We ran PBE0-D3(BJ)//ωB97X-D3(BJ) on the dissociation of SiH2Br2 into SiHBr2 and H in the gas phase (remark: not checked against measurements) and found that its bond dissociation energy at 0 K is 3.58 eV.
When the gas-phase dissociation TeH(CF3) → Te(CF3) + H is calculated with B2GP-PLYP-D3(BJ)//ωB97X-D3(BJ) (remark: not checked against measurements), the bond dissociation energy at 0 K is 2.65 eV.
We ran CCSD(T)//ωB97X-D3(BJ) on the gas-phase dissociation CrCl → Cr + Cl (remark: not checked against measurements) and found that its bond dissociation energy at 0 K is 3.88 eV.
We ran PBE0-D3(BJ)//ωB97X-D3(BJ) on the gas-phase dissociation SiHEt2 → SiEt2 + H (remark: not checked against measurements) and found that its bond dissociation energy at 0 K is 2.88 eV.
When the gas-phase dissociation W(NtBu)2(NMe2) → W(NtBu)(NMe2) + NtBu is calculated with B2GP-PLYP-D3(BJ)//ωB97X-D3(BJ) (remark: not checked against measurements; a ground state's spin is unsure), the bond dissociation energy at 0 K is 6.22 eV.
When the dissociation of MoOBr2 into MoOBr and Br in the gas phase is calculated with ωB97M-V//ωB97X-D3(BJ) (remark: not checked against measurements), the bond dissociation energy at 0 K is 3.73 eV.
We ran r²SCAN-D4//ωB97X-D3(BJ) on the gas-phase dissociation IrCp(CO)(NMe3) → IrCp(CO) + NMe3 (remark: not checked against measurements; a ground state's spin is unsure) and found that its bond dissociation energy at 0 K is 1.61 eV.
When the gas-phase dissociation AlH2(NEtMe2) → AlH(NEtMe2) + H is calculated with ωB97M-V//ωB97X-D3(BJ) (remark: not checked against measurements), the bond dissociation energy at 0 K is 2.35 eV.
We ran ωB97M-V//ωB97X-D3(BJ) on the dissociation of C2F5Br into CF3CFBr and F in the gas phase (parent molecule: bromopentafluoroethane) (remark: not checked against measurements) and found that its bond dissociation energy at 0 K is 4.97 eV.
We ran B2GP-PLYP-D3(BJ)//ωB97X-D3(BJ) on the gas-phase dissociation Al(allyl)2 → Al(allyl) + allyl (remark: not checked against measurements) and found that its bond dissociation energy at 0 K is 1.17 eV.
We ran PBE0-D3(BJ)//ωB97X-D3(BJ) on the dissociation of AuCl(PH3) into Au(PH3) and Cl in the gas phase (remark: not checked against measurements) and found that its bond dissociation energy at 0 K is 4.43 eV.
We ran r²SCAN-D4//ωB97X-D3(BJ) on the dissociation of NCl2Br into NCl2 and Br in the gas phase (remark: not checked against measurements) and found that its bond dissociation energy at 0 K is 0.89 eV.
When the symmetric cleavage of gas-phase H2NCH2CH2NH2 to give CH2NH2 + CH2NH2 (parent molecule: ethylenediamine) is calculated with r²SCAN-D4//ωB97X-D3(BJ) (remark: not checked against measurements), the bond dissociation energy at 0 K is 2.81 eV.
We ran PBE0-D3(BJ)//ωB97X-D3(BJ) on the gas-phase dissociation BH3(NCMe) → BH3 + MeCN (NCMe: acetonitrile) (remark: not checked against measurements) and found that its bond dissociation energy at 0 K is 1.05 eV.
When the gas-phase dissociation SiI(OMe) → Si(OMe) + I is calculated with ωB97M-V//ωB97X-D3(BJ) (remark: not checked against measurements), the bond dissociation energy at 0 K is 3.15 eV.
We ran B2GP-PLYP-D3(BJ)//ωB97X-D3(BJ) on cleavage of the SnH2–NH3 bond in gas-phase SnH2(NH3) (remark: not checked against measurements) and found that its bond dissociation energy at 0 K is 0.81 eV.
When the gas-phase dissociation ZrCl4(thf) → ZrCl4 + THF (thf: tetrahydrofuran) is calculated with B2GP-PLYP-D3(BJ)//ωB97X-D3(BJ) (remark: not checked against measurements), the bond dissociation energy at 0 K is 1.03 eV.
We ran B2GP-PLYP-D3(BJ)//ωB97X-D3(BJ) on cleavage of the SbCl2–NCO bond in gas-phase SbCl2(NCO) (remark: not checked against measurements) and found that its bond dissociation energy at 0 K is 3.47 eV.
We ran CCSD(T)//ωB97X-D3(BJ) on the dissociation of PCl2 into PCl and Cl in the gas phase (remark: not checked against measurements) and found that its bond dissociation energy at 0 K is 3.23 eV.
When the gas-phase dissociation PdO2 → PdO + O is calculated with ωB97M-V//ωB97X-D3(BJ) (remark: not checked against measurements; a ground state's spin is unsure; spin-contaminated), the bond dissociation energy at 0 K is 2.29 eV.
We ran ωB97M-V//ωB97X-D3(BJ) on the gas-phase dissociation HfCl3(OiPr) → HfCl2(OiPr) + Cl (remark: not checked against measurements) and found that its bond dissociation energy at 0 K is 5.32 eV.
We ran CCSD(T)//ωB97X-D3(BJ) on the dissociation of gaseous B(OH2) into B and H2O (remark: not checked against measurements; the neutral has a lower form) and found that its bond dissociation energy at 0 K is 0.13 eV.
We ran CCSD(T)//ωB97X-D3(BJ) on the gas-phase dissociation ZnEt(nPr) → Zn(nPr) + C2H5 (remark: not checked against measurements) and found that its bond dissociation energy at 0 K is 2.92 eV.
We ran PBE0-D3(BJ)//ωB97X-D3(BJ) on the gas-phase dissociation GaMe2(OSiMe3) → GaMe(OSiMe3) + CH3 (remark: not checked against measurements) and found that its bond dissociation energy at 0 K is 3.08 eV.